DFT results

orthorhombic Pt2AgCu5 intermetallic (space group No. 65) (biaxial ε∥ = -0.75%, (010) plane) was studied in DFT (PBEsol), where its cell volume per atom equals 12.9 Å^3/atom.